Calculated properties

formula, symmetry, system, theory, remark, result
Sr2AlGeP, "P21/m, No. 11", Ni incorporated on the Al sublattice, r2SCAN+rVV10 with HSE06 band edges, -, (+/0) defect level above the top of the valence band 0.07 eV; (+/0) defect level below the bottom of the conduction band 0.61 eV; (0/-) defect level above the top of the valence band 0.36 eV; (0/-) defect level below the bottom of the conduction band 0.32 eV
type-II clathrate Ge, Fd-3m, "Ge vacancy, site 8a at 0.12 0.12 0.12", r2SCAN with HSE06 band edges, "In silicon so small a cell misses the pairing of the vacancy's bonds, so +1 comes out stable, which it isn't, and in r2SCAN the levels were 0.4 eV off", (2+/+) defect level above the top of the valence band 0.40 eV; (2+/+) defect level below the bottom of the conduction band 1.02 eV; (+/0) defect level above the top of the valence band 0.50 eV; (+/0) defect level below the bottom of the conduction band 0.92 eV; (0/-) defect level above the top of the valence band 1.30 eV; (0/-) defect level below the bottom of the conduction band 0.11 eV
Zn2TeSe, "P-4m2, No. 115", F incorporated on the Te sublattice, r2SCAN+rVV10 with HSE06 band edges, -, (+/-) defect level above the top of the valence band 1.22 eV; (+/-) defect level below the bottom of the conduction band 0.77 eV
LiB13C2, "Imma, No. 74", "B-site vacancy, Wyckoff position 4e at (0, 0.25, 0.86)", DFT-HSE06, further charges may be stable, (+/0) defect level above the top of the valence band 0.71 eV; (+/0) defect level below the bottom of the conduction band 2.68 eV; (0/-) defect level above the top of the valence band 0.89 eV; (0/-) defect level below the bottom of the conduction band 2.50 eV
NaY(PO4)F, "C2/m, No. 12", "N incorporated on the O sublattice, crystallographic position 8j, x/a = 0.19, y/b = 0.32, z/c = 0.65", DFT-HSE06, -, (2+/+) defect level above the top of the valence band 1.32 eV; (2+/+) defect level below the bottom of the conduction band 6.20 eV; (+/0) defect level above the top of the valence band 1.51 eV; (+/0) defect level below the bottom of the conduction band 6.01 eV; (0/-) defect level above the top of the valence band 2.89 eV; (0/-) defect level below the bottom of the conduction band 4.63 eV
paracelsian-type SrGa2Si2O8, -, Sr-site vacancy, DD-RSH-CAM, further charges may be stable, (0/-) defect level above the top of the valence band 2.01 eV; (0/-) defect level below the bottom of the conduction band 6.59 eV; (-/2-) defect level above the top of the valence band 3.43 eV; (-/2-) defect level below the bottom of the conduction band 5.17 eV
Ba3ZnON2, "P4/mmm, No. 123", N-site vacancy, DD-RSH-CAM, further charges may be stable, (2+/+) defect level above the top of the valence band 0.21 eV; (2+/+) defect level below the bottom of the conduction band 1.56 eV; (+/0) defect level above the top of the valence band 1.77 eV; (+/0) defect level below the bottom of the conduction band 0.00 eV
Ca5SeS4, "C2/m, No. 12", Se-site vacancy, DD-RSH-CAM, further charges may be stable, (2+/+) defect level above the top of the valence band 2.03 eV; (2+/+) defect level below the bottom of the conduction band 1.97 eV; (+/0) defect level above the top of the valence band 3.07 eV; (+/0) defect level below the bottom of the conduction band 0.93 eV
bixbyite indium oxide, -, complex of Zn incorporated on the In sublattice and an In-site vacancy, DFT-HSE06, the host may rearrange around Zn_In–v_In(+1); the host may rearrange around Zn_In–v_In(0), (+/0) defect level above the top of the valence band 0.76 eV; (+/0) defect level below the bottom of the conduction band 1.84 eV
barium magnesium niobate, "P-3m1, No. 164", "O-site vacancy, on the 6i (0.17, 0.83, 0.67) site", DD-RSH-CAM, further charges may be stable, (2+/+) defect level above the top of the valence band 4.26 eV; (2+/+) defect level below the bottom of the conduction band 1.12 eV; (+/0) defect level above the top of the valence band 4.73 eV; (+/0) defect level below the bottom of the conduction band 0.65 eV
IGZO, "P2/m, No. 10", "complex of Si incorporated on the Ga sublattice and a Ga-site vacancy, alloy with ordered site occupancy", DFT-HSE06, the host may rearrange around Si_Ga–v_Ga(+1); Si_Ga–v_Ga can rearrange into a lower defect, (+/2-) defect level above the top of the valence band 1.41 eV; (+/2-) defect level below the bottom of the conduction band 1.57 eV
B-tantalum pentoxide, -, Ir incorporated on the Ta sublattice, DFT-HSE06, -, (3+/2+) defect level above the top of the valence band 0.34 eV; (3+/2+) defect level below the bottom of the conduction band 4.36 eV; (2+/+) defect level above the top of the valence band 0.62 eV; (2+/+) defect level below the bottom of the conduction band 4.09 eV; (+/0) defect level above the top of the valence band 1.52 eV; (+/0) defect level below the bottom of the conduction band 3.18 eV
zinc oxide, -, complex of Ag incorporated on the Zn sublattice and a Zn-site vacancy, PBE0, -, (+/0) defect level above the top of the valence band 0.57 eV; (0/-) defect level above the top of the valence band 1.09 eV; (-/2-) defect level above the top of the valence band 1.56 eV; (2-/3-) defect level above the top of the valence band 2.72 eV
CuGaTeSe, "Cc, No. 9", Te-site vacancy, DD-RSH-CAM, further charges may be stable, (2+/0) defect level above the top of the valence band 0.19 eV; (2+/0) defect level below the bottom of the conduction band 1.57 eV; (0/2-) defect level above the top of the valence band 1.21 eV; (0/2-) defect level below the bottom of the conduction band 0.55 eV
CdAl4Sb4S, "R3m, No. 160", "Fe incorporated on the Al sublattice, Wyckoff position 3a (0, 0, 0.39)", r2SCAN+rVV10 with HSE06 band edges, -, (0/-) defect level above the top of the valence band 0.58 eV; (0/-) defect level below the bottom of the conduction band 0.76 eV
BaGa(BO3)F2, "P63/m, No. 176", K incorporated on the Ba sublattice, DFT-HSE06, further charges may be stable, (0/-) defect level above the top of the valence band 0.65 eV; (0/-) defect level below the bottom of the conduction band 6.56 eV